First-principles data

ZnSiO3(11-20) surface [R3m, No. 160] (9.4 Å film) was studied in r2SCAN, where its ionization potential equals 7.1 eV.

An O_{N} center in iron rhodium cobalt nitride FeRhCo2N [P2/m, No. 10] (1 in 6) was studied in r2SCAN, where its lattice constant a equals 3.747 Å, its lattice constant b equals 3.745 Å, its lattice constant c equals 3.888 Å, its mean distance from the doped site to its 6 nearest neighbours equals 1.937 Å and its change in volume per atom equals 0.418 %.

Within r2SCAN+D3(BJ), a sheet of NpO2F2 [R-3m] (2 layers) (remark: doubtful) is found to have a work function of 7.4 eV.

Within HSE06, the (010) surface of Mg2Y3Au3Zn [Amm2] (13.0 Å film) (remark: doubtful: it includes the strain energy of another functional's geometry) is found to have a surface energy of 1.3 J/m².

Within PET-OMat-S (machine-learned potential), a neutral In vacancy in InGaP2 [R-3m] (32-atom cell, from the pure elements) is found to have a formation energy of 2.2 eV.

ordered Mg0.2Cd0.8S0.4Te0.6 [R3m, No. 160] was studied in r2SCAN, where its volume equals 31 Å³ per atom.

Pd5Ag2CuAuSn3 [Cm] was studied in PET-MAD-S 1.6 (machine-learned potential), where its formation energy equals -0.3 eV per atom.

SbNS [P21/c] was studied in rev-vdW-DF2, where its mean distance from S to its 2 nearest neighbours equals 2.494 Å.

Within HSEsol, the (110) facet of Ta-Mo-Mn compound Ta2MoMn [P4/mmm, No. 123] (6.6 Å film) is found to have a calculated band gap of 0.0 eV.

A S_{Cu} center (2-fold site) in paramelaconite (Cu4O3) (1 in 16) was studied in PBEsol+DMFT, where its largest lasting moment of a d shell in the paramagnet equals 0.839 μB and its largest instantaneous moment of a d shell equals 0.943 μB.

the Rh-Co-Al compound Rh2CoAl4 [P4/mmm, No. 123] was studied in r2SCAN, where its density of states within about 0.4 eV of the Fermi level equals 0.430 states/eV per atom.

Within WC, the K-Hg-Bi compound KHg4Bi3 [P4/mmm, No. 123] is found to have a density of states within about 0.4 eV of the Fermi level of 0.340 states/eV per atom.

the hafnium cobalt silicide Hf3Co4Si4 [Immm, No. 71] was studied in r2SCAN, where its density of states within about 0.4 eV of the Fermi level equals 0.602 states/eV per atom.

Within r2SCANh, a Se_{O} center in anti-K2NiF4-type Ca4Bi2O (1 in 5) is found to have a calculated widest gap near the Fermi level of 1.706 eV and a calculated gap between filled and empty levels of 1.706 eV.

Within PET-MAD-S 1.6 (machine-learned potential), Bi3SbS6(110) surface [Cmc21, No. 36] (8.5 Å film) is found to have a surface energy of 0.2 J/m².

LaY3Sb3Bi [Immm, No. 71] was studied in PBEsol, where its volume equals 30 Å³ per atom.

An atomically thin sheet of CaZnAsCl [R-3m, No. 166] (1 layer) was studied in r2SCAN+D4 (remark: doubtful: it includes the strain energy of another functional's geometry), where its formation energy equals -1.5 eV per atom.

A Cu_{Fe} center in Fe-Al compound FeAl2 [P4/mmm, No. 123] (1 in 8) was studied in PBEsol, where its substitution energy equals 0.4 eV.

Within r2SCAN+D3(BJ), neutral antisite vanadium on the Ru sublattice in V-Ru-Pd compound V6RuPd [Pm-3, No. 200] (32-atom cell) is found to have a density of states within about 0.4 eV of the Fermi level of 0.905 states/eV per atom.

Within r2SCAN, a V_{Ag}^0 center (next to 5 Ag, 2 Sc and 3 Y) in Y-Sc-Ag compound YScAg4 [Cmmm, No. 65] (36-atom cell) is found to have a mean outward shift of the defect site's first shell of neighbours of -0.024 Å and a largest shift of a host atom of 0.181 Å.

The (11-20) facet of cesium beryllium phosphide Cs4BeP2 [R-3m, No. 166] (14.9 Å film) was studied in HSE06, where its ionization potential equals 2.5 eV.

Within MACE-MPA-0 (machine-learned potential), ordered W0.5Mo0.5Ge0.5Si1.5 [Cmcm, No. 63] is found to have a lowest optical phonon at the zone centre (negative if imaginary) of 102.3 cm⁻¹.

the Co-Ni-Pt-Al compound Co4NiPtAl6 [C2/m, No. 12] was studied in PBEsol+DMFT, where its largest lasting moment of a d shell in the paramagnet equals 0.344 μB, its largest instantaneous moment of a d shell equals 1.345 μB and its mass enhancement of the quasiparticles equals 1.583.

Within MACE-MPA-0 (machine-learned potential), the (110) facet of Sc-W compound ScW [P4/nmm, No. 129] (9.1 Å film) is found to have a surface energy of 1.7 J/m².